DFT results

crystal & case & method & remark & result \\
\hline
Be–N pair (neutral atoms, isolated) & lowest state found, head-on (180° c.m. scattering), c.m. energies & scalar-relativistic LDA & not checked against measurements & minimum internuclear distance at a collision energy of 1000 eV 0.1697 angstrom; minimum internuclear distance at a collision energy of 3000 eV 0.0836 angstrom \\
Sb–Te pair (neutral atoms, isolated) & lowest state found, head-on (180° c.m. scattering), c.m. energies & scalar-relativistic LDA & not checked against measurements & minimum internuclear distance at a collision energy of 1000 eV 0.738 angstrom; minimum internuclear distance at a collision energy of 3000 eV 0.531 angstrom \\
V–Y pair (neutral atoms, isolated) & lowest state found, head-on (180° c.m. scattering), c.m. energies & scalar-relativistic r2SCAN & not checked against measurements & minimum internuclear distance at a collision energy of 1000 eV 0.574 angstrom; minimum internuclear distance at a collision energy of 3000 eV 0.395 angstrom \\
Li–S pair (neutral atoms, isolated) & lowest state found, head-on (180° c.m. scattering), c.m. energies & scalar-relativistic r2SCAN & not checked against measurements & minimum internuclear distance at a collision energy of 1000 eV 0.2217 angstrom; minimum internuclear distance at a collision energy of 3000 eV 0.1157 angstrom \\
Zn–I pair (neutral atoms, isolated) & lowest state found, head-on (180° c.m. scattering), c.m. energies & scalar-relativistic ωB97M-V & not checked against measurements & minimum internuclear distance at a collision energy of 1 eV 1.972 angstrom; minimum internuclear distance at a collision energy of 3 eV 1.852 angstrom; minimum internuclear distance at a collision energy of 10 eV 1.640 angstrom; minimum internuclear distance at a collision energy of 30 eV 1.396 angstrom; minimum internuclear distance at a collision energy of 100 eV 1.117 angstrom; minimum internuclear distance at a collision energy of 300 eV 0.885 angstrom \\
V–Tl pair (neutral atoms, isolated) & lowest state found, head-on (180° c.m. scattering), c.m. energies & scalar-relativistic PBE0 & not checked against measurements & minimum internuclear distance at a collision energy of 300 eV 0.886 angstrom; minimum internuclear distance at a collision energy of 1000 eV 0.651 angstrom; minimum internuclear distance at a collision energy of 3000 eV 0.466 angstrom \\
H–Xe pair (neutral atoms, isolated) & lowest state found, head-on (180° c.m. scattering), c.m. energies & scalar-relativistic Hartree-Fock & not checked against measurements & minimum internuclear distance at a collision energy of 1000 eV 0.2116 angstrom; minimum internuclear distance at a collision energy of 3000 eV 0.1126 angstrom \\
Sr–Lu pair (neutral atoms, isolated) & lowest state found, head-on (180° c.m. scattering), c.m. energies & scalar-relativistic ωB97M-V & not checked against measurements & minimum internuclear distance at a collision energy of 1000 eV 0.687 angstrom; minimum internuclear distance at a collision energy of 3000 eV 0.508 angstrom \\
Ga–Br pair (neutral atoms, isolated) & lowest state found, head-on (180° c.m. scattering), c.m. energies & scalar-relativistic ωB97M-V & not checked against measurements & minimum internuclear distance at a collision energy of 1000 eV 0.595 angstrom; minimum internuclear distance at a collision energy of 3000 eV 0.4141 angstrom \\
Be–Ge pair (neutral atoms, isolated) & lowest state found, head-on (180° c.m. scattering), c.m. energies & scalar-relativistic PBE0 & not checked against measurements & minimum internuclear distance at a collision energy of 1000 eV 0.3066 angstrom; minimum internuclear distance at a collision energy of 3000 eV 0.1855 angstrom \\
Cd–Ir pair (neutral atoms, isolated) & lowest state found, head-on (180° c.m. scattering), c.m. energies & scalar-relativistic LDA & not checked against measurements & minimum internuclear distance at a collision energy of 300 eV 0.983 angstrom; minimum internuclear distance at a collision energy of 1000 eV 0.743 angstrom; minimum internuclear distance at a collision energy of 3000 eV 0.548 angstrom \\
Cd–Sb pair (neutral atoms, isolated) & lowest state found, head-on (180° c.m. scattering), c.m. energies & scalar-relativistic LDA & not checked against measurements & minimum internuclear distance at a collision energy of 1 eV 2.135 angstrom; minimum internuclear distance at a collision energy of 3 eV 1.983 angstrom; minimum internuclear distance at a collision energy of 10 eV 1.750 angstrom; minimum internuclear distance at a collision energy of 30 eV 1.504 angstrom; minimum internuclear distance at a collision energy of 100 eV 1.230 angstrom; minimum internuclear distance at a collision energy of 300 eV 0.983 angstrom \\
O–Ti pair (neutral atoms, isolated) & lowest state found, head-on (180° c.m. scattering), c.m. energies & scalar-relativistic MP2 & not checked against measurements & minimum internuclear distance at a collision energy of 1 eV 1.192 angstrom; minimum internuclear distance at a collision energy of 3 eV 1.158 angstrom; minimum internuclear distance at a collision energy of 10 eV 1.068 angstrom; minimum internuclear distance at a collision energy of 30 eV 0.922 angstrom; minimum internuclear distance at a collision energy of 100 eV 0.731 angstrom; minimum internuclear distance at a collision energy of 300 eV 0.556 angstrom \\
Al–Sb pair (neutral atoms, isolated) & lowest state found, head-on (180° c.m. scattering), c.m. energies & scalar-relativistic ωB97M-V & not checked against measurements & minimum internuclear distance at a collision energy of 1 eV 1.941 angstrom; minimum internuclear distance at a collision energy of 3 eV 1.811 angstrom; minimum internuclear distance at a collision energy of 10 eV 1.586 angstrom; minimum internuclear distance at a collision energy of 30 eV 1.318 angstrom; minimum internuclear distance at a collision energy of 100 eV 1.021 angstrom; minimum internuclear distance at a collision energy of 300 eV 0.786 angstrom \\
an isolated pair of neutral Xe and Ba atoms & lowest electronic state found, head-on collision, by centre-of-mass energy & scalar-relativistic ωB97M-V & not checked against measurements & minimum internuclear distance at a collision energy of 1000 eV 0.756 angstrom; minimum internuclear distance at a collision energy of 3000 eV 0.539 angstrom \\
an isolated pair of neutral Rh and Ag atoms & lowest electronic state found, head-on collision, by centre-of-mass energy & scalar-relativistic r2SCAN & not checked against measurements & minimum internuclear distance at a collision energy of 1000 eV 0.699 angstrom; minimum internuclear distance at a collision energy of 3000 eV 0.502 angstrom \\